crystal, system, functional, remark, energy of segregation from the same kind of site in bulk NiAl to the most stable site (negative if bound) [eV]
Σ3 (112)[1-10] symmetric tilt grain boundary of CsCl-structured NiAl with substitutional Cl on Ni sites, solute coverage of 1.24 nm⁻², RPBE, not checked against measurements, -0.53